Computed values

When NiAs-type AlAs (P63/mmc) is calculated with GGA-PBEsol, the lowest optical-branch frequency at the BZ center (negative for an imaginary mode) is 154.8 cm⁻¹.
We ran HISS on Pt<sub>5</sub>AgSi (P4/mmm) and found that its electronic density of states near the Fermi level (within about 0.2 eV) is 0.564 states/eV per atom.